First-principles data

harmonic transition-state theory on optB88-vdW//rev-vdW-DF2 gives the reaction C2H2* → 2 CH* on Al-terminated θ-CuAl2(001) precovered with 5.5 N per nm² (1.46 nm² cell) (remark: the same calculation in rev-vdW-DF2 missed its lab check on clean surfaces' barriers; the surface itself rearranges; the barrier may be too high, as the path starts above the reactants' lowest state; the layer rearranges into a higher form than its reference, and a lower one may exist) a lg(k$_{rev}$/s⁻¹) at 300 °C, site-normalised, unit coverages of -9.8.

LAK with a full core hole on r2SCAN geometries gives an O atom (neighbours Zn at 1.92 Å (which has 3 O), Zn at 1.96 Å (4 O), Zn at 2.03 Å (3 O), In at 2.35 Å (5 O); 2.66 Å from the defect) at an O vacancy (charge 0; the missing O was bonded to 1 Ga and 3 Zn; nearest metals Zn at 1.4 Å, Ga at 1.6 Å, Zn at 2.4 Å, Zn at 2.6 Å and Zn at 3.3 Å) in amorphous In-Ga-Zn-O (In:Ga:Zn = 1:3:6) (1 eV broadening, energy scale calibrated to ZnO's measured peak) (remark: not checked against measurements; a learned potential made the glass; includes a lasting rearrangement of the glass) an O K-edge absorption intensity at the top of peak 1 of 3 (as a cross section) of 0.98 Mb, a σ$_{abs}$ at O K-edge peak 2 of 3 of 0.76 Mb and an O K-edge XAS peak height (absolute cross section, 3rd of 3 peaks) of 0.47 Mb.

LAK on r2SCAN geometries predicts that an O atom (bonded to 4 In and 1 Zn; 3.94 Å from the defect) at interstitial H (charge -1; as a hydroxyl; nearest metals In at 2.4 Å, In at 2.7 Å, In at 2.8 Å, Ga at 2.9 Å and In at 3.4 Å) in amorphous In-Ga-Zn-O (In:Ga:Zn = 10:1:1) (remark: such values missed their lab check; a learned potential made the glass; the structure isn't a minimum in HSE06; it may ionize in a larger cell; metals trap two of the electrons, and in HSE06 such forms are almost never as stable as charge +1; includes a lasting rearrangement of the glass) has an oxygen-17 quadrupolar coupling C_Q of -0.85 MHz.

PBEsol ΔSCF on r2SCAN+rVV10 geometries gives an N atom (in C9H24N3Zr; bonded to 2 C and Zr; accepting an H bond from O; one of 3 alike) of the adsorbed product of the step O-H* + Zr(NEtMe)4 → O-Zr(NEtMe)3* + HNEtMe on hydroxylated (0001) surface of hexagonal La$_2$O$_3$ with 10.0 OH groups per nm² (coverage 0.83 per nm²) (remark: its lab check passed, but had no case like this; one of several forms of this termination; the surface is metastable, as it has a lower form; the product may have lower forms; a little less sure, as it converged slowly) a N 1s core-level binding energy (CLBE, from the surface's pre-adsorption vacuum level, aligned to one measured peak) of 401.29 eV.

transition-state theory with Eckart tunneling on PBE0-D3(BJ)//ωB97X-D3(BJ) gives the gas-phase protolysis V(N(CH$_3$)$_2$)4 + CH$_3$OH → V(N(CH$_3$)$_2$)3(CH$_3$O) + HN(CH$_3$)$_2$ (remark: the same calculation in ωB97M-V missed its lab check on rates) a log10 k$_{HPL}$ at 100 °C (k in cm³/molecule/s) of -17.3, a log10 k$_{HPL}$ at 200 °C (k in cm³/molecule/s) of -16.8, a log10 k$_{HPL}$ at 300 °C (k in cm³/molecule/s) of -16.4 and a log10 k$_{HPL}$ at 400 °C (k in cm³/molecule/s) of -16.2.

PBEsol on HSE06 geometries predicts that P on Si's site next to Zr on Si's site in α-quartz SiO2 (space group P3221) (charge 0, spin 1/2, about C1 symmetry, nucleus: O with 1 Si at 1.63 Å and 1 P at 1.64 Å, 1.64 Å from the atom with the most spin) (remark: this charge is never the stable one) has an a$_{iso}$(¹⁷O) of -157 MHz, an A$_{dip}$(¹⁷O) (A∥ = A$_{iso}$ + 2A_dip) of -21.3 MHz, an oxygen-17 quadrupole coupling constant (QCC) of -6.04 MHz and a ∫(ρ↑ − ρ↓) dV over the atom's Voronoi cell of 0.143 electrons.

LC-ωPBE-D3(BJ)/SMD//B3LYP-D4 predicts that NH$_2$O⁻ attack on a GeH$_3$-SiH$_3$ cluster representing SiGe with Ge–Si bond rupture in aqueous medium (3 further explicit waters, etchant at 1 mol/L, direct path with no adduct) (remark: this method missed its lab check) has a Gibbs free energy of association of the separated reactants into the reactant complex at 25 °C of 28.4 kJ/mol, a G(intermediate) − G(separated reactants) at 25 °C (bond broken, new group on the center) of 116.6 kJ/mol, a ΔG of TS2 vs. separated reactants (H transfer, 25 °C) of 129.7 kJ/mol and a product-complex free energy at 25 °C, referenced to the free reactants of 30.2 kJ/mol.

CCSD(T)//ωB97X-D3(BJ) gives the gas-phase dissociative electron attachment e⁻ + Nb(NH2)5 → Nb(NH2)4⁻ + NH2 (remark: not checked against measurements; a ground state's spin is unsure) a thermodynamic threshold energy at 0 K of 3.14 eV.

RPBE//rev-vdW-DF2 gives the reaction HCl* → Cl* + H* on Si-terminated NiSi$_2$(111) precovered with 9.5 Cl per nm² (1.15 nm² cell) (remark: not checked against measurements; the surface itself rearranges) a reaction energy with each species adsorbed separately of 0.60 eV.

r2SCAN gives an In atom (bonded to 5 O; to 6 O without the defect; 2.33 Å from the defect) at an O vacancy (charge 0; the missing O was bonded to 1 In and 2 Ga; nearest metals Ga at 1.6 Å, Ga at 1.6 Å, In at 2.3 Å, Ga at 3.5 Å and Ga at 3.8 Å) in amorphous In-Ga-Zn oxide (In:Ga:Zn = 2:3:1) (remark: not checked against measurements; a learned potential made the glass; with the core hole its sign may differ) an initial-state indium 1s core-electron binding energy minus its mean value in the film without defects of 0.56 eV and a change in the atom's initial-state In 1s binding energy on introducing the defect of 0.41 eV.

r2SCAN+rVV10 predicts that a C atom (in C2H3O2; bonded to 2 O and C) of reacted acetic acid (split into C2H3O2 (on Y) and H (on O)) on fluorinated bixbyite Y$_2$O$_3$(111) at a bridging F coverage of 3.1 nm⁻² (coverage 0.52 per nm²) (remark: other products may be lower) has a minimum bond distance r$_{min}$(C–O) of 1.25 Å, a C-O bond length (max) of 1.29 Å, a bonded C–C distance of 1.50 Å and a height above the topmost non-hydrogen atom of the adsorbate-free surface of 1.1 Å.

HSE06 + transition-state theory with r2SCAN prefactors predicts that an O vacancy in amorphous Ga-Zn oxide (Ga:Zn = 1:5) (150-atom sample no. 6) (remark: a learned potential made the glass; not checked against measurements; corrected for the glass's own relaxation) has a log₁₀(D / cm² s⁻¹) at 100 °C for E$_F$ = E$_{CBM}$, including trapping at q = 0 of -21.8, a log₁₀(D / cm² s⁻¹) at 200 °C for E$_F$ = E$_{CBM}$, including trapping at q = 0 of -17.0, a log₁₀(D / cm² s⁻¹) at 300 °C for E$_F$ = E$_{CBM}$, including trapping at q = 0 of -13.9 and a log₁₀(D / cm² s⁻¹) at 400 °C for E$_F$ = E$_{CBM}$, including trapping at q = 0 of -11.7.

r2SCAN with semicore states gives an O atom (bonded to 1 In, 2 Ga and 1 Zn at 1.93 to 2.16 Å) in amorphous In-Ga-Zn-O (In:Ga:Zn = 1:3:2) (defect-free, quenched sample 6) (remark: such values missed their lab check; a learned potential made the glass) an oxygen-17 quadrupolar coupling C_Q of -2.49 MHz.

HSE06 ΔSCF on r2SCAN geometries predicts that a Ga atom (with a share of the trapped electrons; neighbours O at 1.90, 1.90 and 1.91 Å; nearest metal In at 2.76 Å; 1.7 Å from the defect) at an O vacancy holding one H (charge -1; as H on metal; the missing O was bonded to 1 In and 2 Ga; nearest metals Ga at 1.7 Å, Ga at 1.9 Å, In at 1.9 Å, In at 3.2 Å and In at 3.3 Å) in amorphous In-Ga oxide (In:Ga = 2:1) (remark: not checked against measurements; a learned potential made the glass; it may ionize in a larger cell; metals trap two of the electrons, and in HSE06 such forms are almost never as stable as charge +1; without the cell's charged background, about 0.2 eV higher per unit of positive charge) has a Ga 2p core-level shift (CLS) from the mean Ga binding energy in the pristine film of -0.59 eV.

RPBE//r2SCAN+rVV10 gives the ligand transfer F* + AlCl(CH3)2 → CH3* + AlFCl(CH3), which hands CH3 to a top Mg atom (originally bonded to 5 F) on MgF$_2$(110) surface (1.58 nm² cell) (remark: r2SCAN+rVV10 missed its lab check on barriers; a higher saddle may lie on the way; a lower path may exist; the barrier may be largely the molecule's release from another site; the product has a lower form; the saddle may be that of another motion) an E$_a$,overall (largest rise from any state to a later one, incl. desorption) of 2.94 eV.

r2SCAN+rVV10 gives a shorted capacitor of polar (Pca21) ZrO2 (001) between RhAl(110) electrodes (8 cation planes thick, CsCl-type RhAl strained to fit the film, abrupt single-domain model, polarization counted from cubic fluorite, polarized from bottom to top, with one O moved from the film's outermost layer into the electrode at the top interface, one per 80 Å², neutral cell, planes counted from the interface that the polarization points away from) (remark: not checked against measurements; an electrode reconstructed; the defect may be spread over several sites) a local band energy relative to E$_F$ in cation plane 1, with the defect minus without of -0.03 eV, a local band energy relative to E$_F$ in cation plane 2, with the defect minus without of -0.05 eV, a local band energy relative to E$_F$ in cation plane 3, with the defect minus without of -0.06 eV, a local band energy relative to E$_F$ in cation plane 4, with the defect minus without of -0.08 eV, a local band energy relative to E$_F$ in cation plane 5, with the defect minus without of -0.09 eV and a local band energy relative to E$_F$ in cation plane 6, with the defect minus without of -0.11 eV.